At the HSE06 level, Li6NO5I (space group #216) shows a calculated smallest direct gap of 5.915 eV.
According to HSE06, Tl3FBr2 (space group Immm) has a calculated smallest direct gap of 2.849 eV.
At the v2-sregTM level, ordered In0.2Ga0.8P (space group #119) shows a calculated smallest direct gap of 1.556 eV.
At the r2SCAN0+SOC level, ordered BaZr0.5Ti0.5O3 (space group #225) shows a calculated smallest direct gap of 4.928 eV.
According to PBEsol, HgZn5Se2Te4 (space group #156) has a calculated smallest direct gap of 0.294 eV.
According to LDA, RbCdAlBr6 (space group #149) has a calculated smallest direct gap of 2.927 eV.
At the PBE0 level, AgIn2AsS2 (space group #119) (at 2 GPa) shows a calculated smallest direct gap of 1.518 eV.
According to mTASK, MgHgZnSe3 (space group #156) (-2% equibiaxial strain in (11-20)) has a calculated smallest direct gap of 1.444 eV.
According to BLYP, Ba2SrW2O9 (space group #166) has a calculated smallest direct gap of 2.477 eV.
According to RS-DDH, CsO4I (space group #216) has a calculated smallest direct gap of 7.206 eV.
At the r2SCAN+rVV10 level, PbZn5S4Te2 (space group #8) (fixed HgZn5S4Te2 cell) shows a calculated smallest direct gap of 1.747 eV.
At the r²SCAN level, Bi2GeTe4 (space group #12) (remark: doubtful: the gap is so narrow that the bands may be crossed or inverted) shows a calculated smallest direct gap of 0.974 eV. As measured, Bi2GeTe4 (R-3m) has a band gap of 0.2 eV (0 K).
At the GFN1-xTB (tight binding) level, B2NP (space group #115) (-2% equibiaxial strain in (001)) shows a calculated smallest direct gap of 3.371 eV.
According to r²SCAN, Cd2YPO6 (space group #148) has a calculated smallest direct gap of 2.589 eV.
At the HSE06 level, CsZnTlH4 (space group #107) shows a calculated smallest direct gap of 3.143 eV.
According to HSE06, SrO2 (space group #71) (at 2.5 GPa) has a calculated smallest direct gap of 4.428 eV.
According to ωB97X, K2NiF4-type Ca2SiO4 (+3% equibiaxial strain in (100)) has a calculated smallest direct gap of 12.09 eV.
At the LDA+U level, AgCuAl2O4 (space group #187) ((0001) biaxial strain, ε∥ = -3.6%, ε⊥ = 0) shows a calculated smallest direct gap of 2.899 eV.
At the PBEsol level, ordered Rb0.5Li0.5AgTe (space group #164) shows a calculated smallest direct gap of 0.623 eV.
According to HSE06+D3(BJ), HfSnS4 (space group P3m1) has a calculated smallest direct gap of 2.656 eV.
At the B3PW91 level, K2TiF6 (space group #225) shows a calculated smallest direct gap of 7.488 eV and a median energy of the optical transitions of 14.46 eV.
At the HSE06+D3 level, SO2Cl2 (space group #43) (remark: doubtful: it relaxed to a cell whose proportions differ from the given one's by over 8%) shows a calculated smallest direct gap of 5.939 eV.
According to HSE06, ordered NaIn0.5Al0.5Se0.5S1.5 (space group #1) has a calculated smallest direct gap of 3.529 eV.
At the MN15 level, ordered MgS0.5Se0.5 (space group #166) shows a calculated smallest direct gap of 5.540 eV.